LiTlRuCl6 (No. 149) by HSE06 hybrid DFT → calculated lowest direct bandgap 1.51 eV